| Compound | Case | Functional | Remark | Result |
|---|---|---|---|---|
| SiO2(101) (α-cristobalite, 4.9 single silanols/nm²) | band of the antisymmetric C-H stretch of CH3 bonded to N (the lower in wavenumber of 2 such; 3 modes per cell) at the reacting site after the step Zn-O-H* + Hf(NMe2)4 → Zn-O-Hf(NMe2)3* + HNMe2 (earlier: ZnMe2 binds at O-H and loses Me as CH4, then H2O replaces the grafted group's Me with OH, releasing CH4), simulation cell of 1.6 nm² | r²SCAN+rVV10 | such values missed their lab check in r2SCAN+rVV10; the product may have lower forms | harmonic frequency ω of the band's lowest-frequency mode 2975 1/cm; harmonic frequency ω of the band's highest-frequency mode 2986 1/cm |
| bare W(110) | band of the C-H stretch of CH bonded to two C and W (mixed with the C-H stretch of CH bonded to two C and two W; 2 modes per cell) at the reacting site after the step RuCp2 → Ru(C5H5)* + C5H5*, 1.1 nm² cell | r²SCAN+rVV10 | such values missed their lab check in r2SCAN+rVV10; the product may have lower forms | harmonic frequency ω of the band's lowest-frequency mode 3139 1/cm; harmonic frequency ω of the band's highest-frequency mode 3159 1/cm |
| (110)-oriented silicon with hydrogen surface termination outside the reaction site | band of the bend of SiH bonded to three Si (4 modes per cell) beside the reacting site before the step Ge2H6(g) → GeH3* + GeH3* (at two bonded surface atoms (bare Si and bare Ge)), simulation cell of 1.3 nm² | r²SCAN+rVV10 | - | harmonic frequency ω of the band's lowest-frequency mode 617 1/cm; harmonic frequency ω of the band's highest-frequency mode 636 1/cm |
| pristine Ru(0001) slab | band of the C-H stretch of CH bonded to two C and Ru (7 modes per cell) at the reacting site after the step RuCp2 → C10H9Ru* + H* (RuCp2 dissociates at a C-H bond of a ring), simulation cell of 1.0 nm² | r²SCAN+rVV10 | such values missed their lab check in r2SCAN+rVV10; the product may have lower forms | harmonic frequency ω of the band's lowest-frequency mode 3187 1/cm; harmonic frequency ω of the band's highest-frequency mode 3232 1/cm |
| hydroxylated α-Al2O3(0001) (15.3 bridging OH/nm²) | band of the antisymmetric C-H stretch of CH3 bonded to Al (10 modes per cell) at the reacting site after the step O-SiMe3* + Al2Me6 → O-Al2Me5* + SiMe4 (earlier: SiMe3(NMe2) binds at O-H and loses NMe2 as HNMe2), simulation cell of 1.4 nm² | r²SCAN+rVV10 | such values missed their lab check in r2SCAN+rVV10; the product may have lower forms | harmonic frequency ω of the band's lowest-frequency mode 3046 1/cm; harmonic frequency ω of the band's highest-frequency mode 3077 1/cm; harmonic frequency (E ⊥ surface) 3054 1/cm; harmonic frequency for in-plane polarization 3060 1/cm |
| β-Si3N4(0001) with 6.0 NH2/nm² and 6.0 NH/nm² | band of the symmetric Si-C stretch of CH3 bonded to Si (mixed with the symmetric Si-N stretch of NH bonded to two Si; 2 modes per cell) at the reacting site after the step N-H* + SiMe3(NMe2) → N-SiMe2(NMe2)* + CH4, simulation cell of 1.5 nm² | r²SCAN+rVV10 | such values missed their lab check in r2SCAN+rVV10; the product may have lower forms | harmonic frequency ω of the band's lowest-frequency mode 690 1/cm; harmonic frequency ω of the band's highest-frequency mode 702 1/cm |
| amorphous InGaZnO4 with 6.9 OH per nm² | band of the wag of CH2 bonded to C and N (mixed with the umbrella of CH3 bonded to C; 2 modes per cell) at the reacting site before the step O-SiH2(NEt2)* + H2O → O-SiH2(OH)* + HNEt2 (earlier: SiH2(NEt2)2 binds at O-H and loses NEt2 as HNEt2), 1.2 nm² cell | r²SCAN+rVV10 | such values missed their lab check in r2SCAN+rVV10; one small patch, and a learned potential made the glass | harmonic frequency ω of the band's lowest-frequency mode 1368 1/cm; harmonic frequency ω of the band's highest-frequency mode 1399 1/cm |
| pristine Mo(110) slab | band of the bend of CH bonded to two C and two Mo (mixed with the bend of CH bonded to two C and Mo; C-C stretch of CH bonded to two C and Mo; the 4th highest in wavenumber of 7 such; 2 modes per cell) at the reacting site before the step C5H5* + H* → CpH (earlier: CpH dissociates at a bond to H), simulation cell of 1.1 nm² | r²SCAN+rVV10 | such values missed their lab check in r2SCAN+rVV10 | harmonic frequency ω of the band's lowest-frequency mode 1029 1/cm; harmonic frequency ω of the band's highest-frequency mode 1053 1/cm |